## 4H-SiC (P6_3mc), Mg_Si-Si_C pair, C(k) and Si(k) sites, spin moment 2 μB in the +2 charge state and 1 μB in the +1 charge state, with the +1 state in a metastable geometry
r2SCAN + one-dimensional multiphonon theory with HSE06 coupling results
remark: one charge is never the lowest (negative U); it has rearranged away from the named sites; from an extrapolated curve; other routes probably dominate; such values missed their lab check badly, and real capture can be far faster
electron capture cross section by direct multiphonon emission at 300 K for the defect in charge state +2: 2.6e-18 cm²

## polar o-Hf0.25Zr0.75O2 with 6.25% of the cations replaced by Al and 1.56% of the O sites left vacant as compensation, fully relaxed, one Zr23Hf7Al2O63 SQS, uniform shift-across (SA) switching path through Pbcm, O passing through the cation planes
GGA-PBEsol results
remark: not checked against measurements
ferroelectric switching energy barrier: 132.6 meV per formula unit
energy of the polarization-reversed state with respect to the starting state, for a fixed dopant arrangement: 11.8 meV per formula unit
½ΔP on switching, c-axis component: 72.1 μC/cm²